Simulation summary

RbZn2(BO3)Cl2 (space group R32), V(Cl); DD-RSH-CAM; transition level above valence band (+1/0): 6.39 eV; transition level below conduction band (+1/0): 2.33 eV; transition level above valence band (0/-1): 7.11 eV; transition level below conduction band (0/-1): 1.61 eV
Sr2Zr3O8 (space group C2/m), Zr(Sr); r2SCAN with HSE06 band edges (remark: further charges may be stable); transition level above valence band (+2/+1): 4.54 eV; transition level below conduction band (+2/+1): 0.96 eV
BaYAgSe3 (space group Cmcm), Fe(Y); r2SCAN+rVV10 with HSE06 band edges; transition level above valence band (0/-1): 0.76 eV; transition level below conduction band (0/-1): 1.31 eV
ZnIn2SnP4 (space group I-42m), Sn on In's site; r2SCAN with HSE06 band edges; transition level above valence band (+1/0): 1.45 eV; transition level below conduction band (+1/0): 0.01 eV
CuHg2AlS4 (space group I-4), F(S); DFT-HSE06; transition level above valence band (+1/-1): 1.20 eV; transition level below conduction band (+1/-1): 0.14 eV
stannous hydrogen phosphate (space group P21/c), F(O), 4e (0.49, 0.08, 0.77); r2SCAN+rVV10 with HSE06 band edges; transition level above valence band (+1/-1): 2.22 eV; transition level below conduction band (+1/-1): 2.23 eV
delafossite AgRhO2 (space group R-3m), F on O's site; r2SCAN with HSE06 band edges (remark: further charges may be stable); transition level above valence band (+1/0): 2.06 eV; transition level below conduction band (+1/0): 0.04 eV
high-temperature yttrium tetrahydroborate, Ge(B); DFT-HSE06 (remark: further charges may be stable); transition level above valence band (+1/-1): 4.76 eV; transition level below conduction band (+1/-1): 1.13 eV